Compound, System, Method, Average length of the stretching bonds [Å]
α-cristobalite SiO2(101) with 4.9 single silanols per nm², "band of the O-H stretch of hydrogen-bonded OH bonded to Si (the higher in wavenumber of 2 such; one mode per cell) at the reacting site before the step Ge-O-H* + Hf(NMe2)4 → Ge-O-Hf(NMe2)3* + HNMe2 (earlier: GeCl4 binds at O-H and loses Cl as HCl, then H2O replaces the grafted group's Cl with OH, releasing HCl (three times)), 1.6 nm² cell", DFT (PBEsol), 0.993